DFT results

[PBE] AuSn8Sb (space group C222): formation energy = 0.02 eV per atom
[PET-OMAD-S (machine-learned potential)] LiSi2 (space group P-3m1): volume = 17.5 Å³ per atom